Computed values

Calculations on Pb2Li [P-3m1, no. 164] with r2SCAN yield a net magnetization of 0.0 μB/atom.
Calculations on YPSe4 [P-1, no. 2] with r2SCAN+rVV10 yield a bulk elastic modulus of 21 GPa.
With r2SCAN+U, we obtain for NaFe3S2O14H6 [C2, no. 5] a mass density of 3.14 g/cm3 and a decomposition energy ΔEd (compound minus competing phases) of -13 meV per atom. Measurements on NaFe3S2O14H6 (natrojarosite, R-3m) find a density of 3.11 g/cm³.
Calculations on orthorhombic TlF [Pbcm, no. 57] with HSE06 yield an in-plane ⟨mh*⟩ (HSE06) of 1.55 mₑ.
Calculations on TiMg2N2F2 [R-3m, no. 166] with HSE06 yield a calculated band gap of 2.0 eV.
With phonons alone in r2SCAN, at 300 K, we obtain for Al10Ga3ZnHfLu [P4mm, no. 99] an electron MFP at 300 K from r²SCAN of 12.2 nm.
With r2SCAN, we obtain for Nb4TiO5 [P4/mmm, no. 123] (spin-orbit: if heavy) an Allen–Dynes logarithmic average frequency of 25.9 meV, a clean-limit London penetration depth (r2SCAN, with any spin-orbit correction) of 70 nm, a ξ_clean (r²SCAN, incl. spin-orbit coupling correction, if any) of 163 nm, a superconducting gap variation across the Fermi surface (r2SCAN, SOC-corrected where applicable) of 90 % and a r2SCAN λ⟨ω²⟩ with spin-orbit correction where applied of 492 meV².
Calculations on a ScDyS3(101) slab [Pnma, no. 62] with r2SCAN yield a surface energy γ of 0.8 J/m².